Simulation summary

clean MgO(100) surface, surface Mg atom (bonded to 5 O; 2.2 Å below the adsorbate-free surface's top heavy atom) beside reacted SiMe3Cl (split into C3H9Si (on O) and Cl (on Mg)), surface concentration Γ = 0.71 nm⁻² / r2SCAN on r2SCAN+rVV10 geometries (remark: other products may be lower) / Bader charge of Mg (ground state) 1.66 e / Bader charge of Mg (with the core hole, counting its charge) 2.26 e